{"compound": "Bi(0001)/bixbyite-structured In2O3(110) interface", "method": "r2SCAN+rVV10", "interface distance d_int [Å]": 2.33}
{"compound": "Fe(110)/polar orthorhombic hafnia-structured ZrO2(210) interface", "method": "r2SCAN+rVV10", "interface distance d_int [Å]": 1.48}
{"compound": "Cu(111)/Ti-terminated CaTiO3(010) interface", "method": "r2SCAN+rVV10", "interface distance d_int [Å]": 1.93}
{"compound": "Cu(001) on ZrO2-ended BaZrO3(001) (cubic perovskite structure)", "method": "r2SCAN+rVV10", "interface distance d_int [Å]": 2.21}